ordered Mg0.4Cd0.4Hg0.2Se (space group #44); CAM-B3LYP+SOC; computed bandgap: 4.17 eV
InI (space group #63); AM05; computed bandgap: 1.10 eV
Rb3CuI2 (space group #71); LAK; computed bandgap: 2.49 eV
MgAlGaSnAs4 (space group #82), under 4 GPa; DFT-HSE06; computed bandgap: 1.87 eV